Calculated properties

crystal	space group	system	method	result
Ir4Si	Cmmm	-	DFT (r2SCAN)	magnetic moment 0.0 μ_B/atom
MgHfTeO6	P312	(11-21) surface	DFT (r2SCAN)	surface energy γ 1.7 J/m^2